Simulation summary

## hexagonal ScVB₄ (P6/mmm)
r2SCAN results
r2SCAN electron-phonon resistivity at 300 K in the lowest-resistivity direction: 8.87 micro-ohm cm
ρ_max/ρ_min over crystal directions in r2SCAN: 2.15
ρph(77 K) from Ziman's formula with r2SCAN: 0.35 micro-ohm cm
r2SCAN phonon-limited TCR at 300 K: 0.546 % per K
r2SCAN Drude scattering time τ at 300 K: 29.6 fs
ħω_p (r²SCAN): 3.91 eV

## trigonal Ti₂Be₂C₃ (P3̄m1)
r2SCAN results
r2SCAN electron-phonon resistivity at 300 K in the lowest-resistivity direction: 12.14 micro-ohm cm

## hexagonal Pr₄Zn₃Si₅ (P6̄m2)
r2SCAN results
r2SCAN electron-phonon resistivity at 300 K in the lowest-resistivity direction: 40.33 micro-ohm cm
ρ_max/ρ_min over crystal directions in r2SCAN: 1.02
ρph(77 K) from Ziman's formula with r2SCAN: 6.40 micro-ohm cm
r2SCAN phonon-limited TCR at 300 K: 0.366 % per K
τ_Drude(300 K): 12.2 fs
ħω_p (r²SCAN): 3.13 eV

## half-Heusler LiAuSb
r2SCAN results
r2SCAN electron-phonon resistivity at 300 K in the lowest-resistivity direction: 12.47 micro-ohm cm
ρ_max/ρ_min over crystal directions in r2SCAN: 1.00
ρph(77 K) from Ziman's formula with r2SCAN: 2.35 micro-ohm cm
r2SCAN phonon-limited TCR at 300 K: 0.354 % per K
r2SCAN Drude scattering time τ at 300 K: 9.7 fs
ħω_p (r²SCAN): 6.37 eV

## rhombohedral Ni₃Be₂Si₂ (R3m)
r2SCAN results
r2SCAN electron-phonon resistivity at 300 K in the lowest-resistivity direction: 7.49 micro-ohm cm
ρ_max/ρ_min over crystal directions in r2SCAN: 1.53
ρph(77 K) from Ziman's formula with r2SCAN: 0.70 micro-ohm cm
phonon-limited TCR at 300 K: 0.423 % per K
r2SCAN Drude scattering time τ at 300 K: 16.9 fs
ħω_p (r²SCAN): 5.84 eV

## monoclinic La₂RhIrB₂ (P2₁)
r2SCAN results
r2SCAN electron-phonon resistivity at 300 K in the lowest-resistivity direction: 75.59 micro-ohm cm
ρ_max/ρ_min over crystal directions in r2SCAN: 2.46
ρph(77 K) from Ziman's formula with r2SCAN: 16.23 micro-ohm cm
phonon-limited TCR at 300 K: 0.387 % per K
r2SCAN Drude scattering time τ at 300 K: 17.0 fs
ħω_p (r²SCAN): 1.73 eV

## orthorhombic Nb₂Ge (Fddd)
r2SCAN results
r2SCAN electron-phonon resistivity at 300 K in the lowest-resistivity direction: 60.66 micro-ohm cm
ρ_max/ρ_min over crystal directions in r2SCAN: 2.31
ρph(77 K) from Ziman's formula with r2SCAN: 14.56 micro-ohm cm
r2SCAN phonon-limited TCR at 300 K: 0.356 % per K
r2SCAN Drude scattering time τ at 300 K: 5.2 fs
ħω_p (r²SCAN): 3.33 eV

## HfSiAs (P4/nmm)
r2SCAN results
r2SCAN electron-phonon resistivity at 300 K in the lowest-resistivity direction: 13.33 micro-ohm cm
ρ_max/ρ_min over crystal directions in r2SCAN: 5.03
ρph(77 K) from Ziman's formula with r2SCAN: 2.45 micro-ohm cm
r2SCAN phonon-limited TCR at 300 K: 0.376 % per K
τ_Drude(300 K): 10.0 fs
ħω_p (r²SCAN): 5.20 eV